Computed values

formula, symmetry, functional, formation enthalpy [eV per atom]
VRu3, I4/mmm, r2SCAN, -0.07